Calculated properties

DFT-PBEsol run on Pb6S5Te in C2/m, No. 12, (100) surface, 10.4 Å film finished: conduction band minimum below the vacuum level = 3.42 eV
vdW-DF2 run on BTO in P21/m, No. 11, (001) surface, 18.9 Å film finished: conduction band minimum below the vacuum level = 2.13 eV; vs observed: BaTiO3 (phase not stated): electron affinity 3.82 eV (conduction band minimum relative to vacuum)
r²SCAN+D3(BJ) run on HfZrTi2Se8 in C2/m, sheet, 2 layers finished: conduction band minimum below the vacuum level = 5.46 eV
vdW-DF-cx run on Ba2PN3 in Cmcm, No. 63, (110) surface, 10.9 Å film finished: conduction band minimum below the vacuum level = 1.85 eV
DFT-PBEsol run on VPt3S2Se6, atomically thin sheet finished: conduction band minimum below the vacuum level = 4.94 eV
DFT-PBEsol run on SrAl2Te4 in I422, (100) surface, 4.1 Å film finished: conduction band minimum below the vacuum level = 3.26 eV
DFT-PBEsol run on GdCuO2 (gadolinium copper oxide) in R-3m, No. 166, (11-20) surface, 7.2 Å film finished: conduction band minimum below the vacuum level = 2.19 eV
SCAN run on Mg6SSe5 in C2/m, No. 12, (010) surface, 5.7 Å film finished: conduction band minimum below the vacuum level = 4.10 eV
DFT-HSE06 run on BiAsSe in Pnma, No. 62, (110) surface, 5.2 Å film finished: conduction band minimum below the vacuum level = 3.08 eV
sX-LDA run on Sn2PtS6 (tin platinum sulfide) in R-3, No. 148, atomically thin sheet, 1 layer finished: conduction band minimum below the vacuum level = 4.76 eV
DFT (LDA) run on strontium zinc tungstate in I4/m, No. 87, (100) surface, 11.1 Å film finished: conduction band minimum below the vacuum level = 2.99 eV
r²SCAN+D4 run on AgCdAlTe3 (silver cadmium aluminum telluride) in Cm, No. 8, (010) surface, 11.1 Å film finished: conduction band minimum below the vacuum level = 3.64 eV